DFT results

Zr3Nb6Ga (P4/mmm) / PBE / formation energy -0.08 eV per atom
PbAuCl2F (Cmme) / HSE06 / formation energy -1.19 eV per atom